Simulation summary

compound  space group  system  method  remark  top optical phonon [cm⁻¹]
Li4OI2  I4/mmm  -  r2SCAN meta-GGA  doubtful: two programs disagree under PBEsol; without LO-TO splitting  594
AlPdNb  I4mm, No. 107  -  DFT (PBEsol)  without LO-TO splitting  346
Zr4Ta4AgAu3  I4mm  -  MACE-MPA-0 (machine-learned potential)  without LO-TO splitting  185
CaGaH5  P21  +2% biaxial strain in the (001) plane  SevenNet-l3i5 (machine-learned potential)  without LO-TO splitting  2004
Al3GaAsSb3  Amm2, No. 38  P = 2 GPa  PET-OMAD-S (machine-learned potential)  without LO-TO splitting  359
Y2ZnCu2Se5  Cm, No. 8  with the lattice vectors of Cu2ZnIn2Se5  MACE-MPA-0 (machine-learned potential)  without LO-TO splitting  233
CoZnTi4N2  Amm2, No. 38  biaxially strained by +2.4% in the (010) plane  r2SCAN meta-GGA  without LO-TO splitting  610
AlCo3W2  Cmmm, No. 65  biaxially strained by -1.2% in the (001) plane  PET-OMat-S (machine-learned potential)  without LO-TO splitting  431
ZnCd2Te3  P3m1, No. 156  -  SevenNet-0 (machine-learned potential)  without LO-TO splitting  157
MgSiF6  Fm-3m, No. 225  -  r2SCAN+D4  without LO-TO splitting  745
MgY3N  Pm-3m  -  DFT (PBEsol)  without LO-TO splitting  351
CuAlBi  P63mc  -  DFT (PBEsol)  without LO-TO splitting  249
ordered KTe0.5Se1.5  Cc, No. 9  with the lattice vectors of K2TeS3  r2SCAN meta-GGA  without LO-TO splitting  235
CoRuZrSc  P4mm, No. 99  (100) in-plane biaxial strain of +2.4%, no out-of-plane cell relaxation  HSE06 hybrid DFT  without LO-TO splitting  299
BNbO4  F-43m  -1% biaxial strain in the (001) plane  DFT (PBEsol)  without LO-TO splitting  1126
Ni2BaGe2O7  I4/mmm, No. 139  -  DFT (PBEsol)  not the ground state; without LO-TO splitting  633
PdFr2H6  Fm-3m, No. 225  P = 3 GPa  r2SCAN meta-GGA  without LO-TO splitting  1995
In2Ga2S5Se  C2  -4.5% uniaxial strain along [100], other dimensions held  HSE06 hybrid DFT  without LO-TO splitting  386
Cu3RuY4  P4/mmm, No. 123  -  DFT (PBEsol)  without LO-TO splitting  199
Al3MoTi4  I4/mmm, No. 139  -  DFT (PBEsol)  without LO-TO splitting  349
Ga2SiS  I-42d, No. 122  -  r2SCAN meta-GGA  without LO-TO splitting  412
Au3TaS3Te  R3m  -  r2SCAN meta-GGA  without LO-TO splitting  387
K2Ca2SbBi  P4mm, No. 99  -  HSE06 hybrid DFT  without LO-TO splitting  198
SrAg4Sb2  R-3m, No. 166  -  DFT (PBEsol)  without LO-TO splitting  151